DFT results

Formula, Space group, Method, Volume [Å³ per atom]
Li₃Hf₂Zr₂Ni₄In₃Pb, Cm, HSE06 hybrid DFT, 16.4
GaHfNbO₆, I-4, r2SCAN meta-GGA, 11.4
ScZr₂B₄N, R3m, r2SCAN meta-GGA, 10.6
NaBiTi₂O₂F₈, P1, r²SCANh, 14.3
Ag3TaSe2S2, Pmn21, r²SCAN+rVV10, 24.5
La₄Cu₂O₉, Pbcn, r²SCAN+U, 14.8
Dy6ErS8, Fm-3m, r2SCAN meta-GGA, 22.1
K₄Sr₂₈Sn₁₁Bi₂₈, P222, r²SCAN+rVV10, 38.8
beta-Hf₂O(PO₄)₂, -, r2SCAN meta-GGA, 13.0
TbMoN₃, I4₁, r2SCAN meta-GGA, 13.5
Ir₂Te₅, P-1, r²SCAN+rVV10, 24.3
ZnMo₂O₄, Fd-3m, r²SCAN+U, 12.0